First-principles data

Within r²SCAN+DMFT at 600 K with no U on the anions, paramagnetic, from the conductivity under 0.5 eV, Ti4N5 [#87] is found to have an effective plasma frequency ωp from the DMFT optical spectral weight below 0.5 eV of 3.56 eV.

Sr6RhPt [P-31c] was studied in r²SCAN, where its unscreened plasma frequency ωp from the r²SCAN functional equals 1.99 eV, its r2SCAN resistivity of a square wire of width 8 nm at 300 K equals 65.5 μΩ·cm, its electrical resistivity due to phonon scattering at 77 K, calculated with Ziman's formula and the r2SCAN functional equals 8.58 μΩ·cm, its Drude scattering time τ at 300 K equals 32.2 fs, its r2SCAN relative temperature coefficient of the electron-phonon resistivity, d(ln ρ)/dT, at 300 K equals 0.340 % per K and its ρ_max/ρ_min over crystal directions in r2SCAN equals 1.36.

Sr2Bi2O2S3 [#12] was studied in r²SCAN+rVV10, where its wavenumber of the strongest IR band equals 112 cm⁻¹, its IIR of the most intense line equals 1789 km/mol per formula unit, its ΣI_IR/V (all modes) equals 33.34 km/mol per Å³, its IR intensity ratio I_max/ΣI equals 27 % and its highest Γ-point phonon frequency without LO–TO splitting equals 585 cm⁻¹.

CaAg10Al2 [#69] was studied in phonons alone in r²SCAN, at 300 K, where its electron mean free path λ (300 K) equals 14.8 nm and its resistivity due to phonon scattering at 300 K, calculated with the r2SCAN functional and any correction for spin-orbit interaction equals 10.61 μΩ·cm.

Within HSE, SnS2 [I-42d] is found to have a calculated minimum direct band gap of 2.97 eV. Experiment gives SnS2 (CdI2 type, P-3m1) a smallest direct gap of 2.88 eV (single crystal, forbidden direct transitions, optical absorption).

Within r²SCAN, TiCr3Al2C2 [#156] is found to have an enthalpy of formation of -0.28 eV/atom.

ordered Mg0.25Hg0.75S [#215] was studied in HSE, where its calculated bandgap energy equals 1.37 eV.

Within r²SCAN, Nb3Te4S2 [#12] is found to have an enthalpy of formation of -0.76 eV/atom.

Within r²SCAN, Tb7MnBr12 [#148] (remark: 4f moments left out) is found to have a maximum magnetic moment on an individual atom of 2.86 μ_B, a volume magnetization μ0M of 0.00 T and an energetic preference for ferromagnetism over the lowest-lying alternative ordering of -5 meV per magnetic atom.

Within HSE, SrFeN2 [#2] is found to have a phonon mean free path at which the normalized cumulative κL reaches 0.5 (BTE with HSE06, T = 300 K) of 20.0 nm and a τ_4ph⁻¹/τ_tot⁻¹ for heat-carrying phonons at T = 300 K (HSE06, Boltzmann equation) of 9.0 %.

Within the Boltzmann equation for a metal (r²SCAN, scaled by Ziman's formula, with PBEsol's spin-orbit correction), Ti2SnC MAX phase is found to have a r2SCAN Ziman electron-phonon resistivity at 77 K, SOC-corrected where applicable of 1.43 μΩ·cm.

K2Pd2Sn [#71] (spin-orbit: if heavy) was studied in the Boltzmann equation for a metal (on r²SCAN's electron-phonon coupling, with PBEsol's spin-orbit correction), where its phonon contribution to the electrical resistivity at 300 K equals 28.89 μΩ·cm, its electrical resistivity due to phonon scattering at 300 K in the direction of highest conductivity (r²SCAN plus any spin-orbit coupling correction) equals 14.54 μΩ·cm, its ratio of worst-direction to best-direction resistivity in r2SCAN, after any SOC correction equals 19.98, its electron MFP at 300 K (r²SCAN, incl. SOC correction if any) equals 6.8 nm, its Drude momentum relaxation time of electrons at 300 K in r2SCAN, with any spin-orbit coupling correction included equals 9.3 fs and its electrical resistivity of a square nanowire 8 nm wide at 300 K (r2SCAN, with any SOC correction) equals 21.4 μΩ·cm.

Ta6RhAu [#200] was studied in r²SCAN, where its net magnetization equals 0.00 Bohr magnetons per atom.

BaIn2Sb4 [#62] (temperature: 900, bands: hse06, carriers: holes, doping: 19) was studied in strained cells' levels (r²SCAN, without spin-orbit coupling), where its DP constant for holes equals 1.3 eV.

Ir3Ge2 [#63] was studied in r²SCAN, where its G equals 99 GPa and its Young modulus equals 263 GPa.

Within AMSET without the carriers' screening of phonons (r²SCAN's bands fitted to HSE06's, with spin-orbit coupling), ordered Mg0.5Cd0.5Se [#115] is found to have a polar optical phonon (POP) fraction of intrinsic electron scattering at 600 K of 96 %, an n-type power factor anisotropy at 600 K (AMSET, best-axis peak over worst-axis value at the same doping) of 1.1, a maximum n-type power factor along the best axis at 600 K (AMSET) of 3.4 μW/(cm K²), an electron conductivity σn at 600 K (10¹⁹ electrons/cm³, AMSET) of 99 S/cm and a μe (n = 10¹⁹ cm⁻³, 600 K, AMSET) of 62 cm²/Vs.